Calculated properties

[RPBE] FeRhNi2 (P3m1): formation enthalpy = 0.0 eV/atom